Simulation summary

We ran HSE06 ΔSCF on r2SCAN+rVV10 geometries on a surface Ge atom (bonded to 2 Si and Ge, and to Hf of the adsorbate; 0.2 Å below the adsorbate-free surface's top heavy atom; one of 2 alike) beside intact adsorbed HfCl4 on pristine Si0.5Ge0.5(100) with buckled dimers in a p(2×2) arrangement (surface coverage 0.82 nm⁻²) (remark: its lab check passed, but had no case like this; one random arrangement of the alloy; a 3p hole stands in for the 3d one) and found that its EB(Ge 3d5/2) (adsorbate-free surface E_vac = 0, calibrated to one experimental line) is 33.52 eV and its Ge 3d5/2 relative binding energy (substrate line set to zero) is -0.41 eV.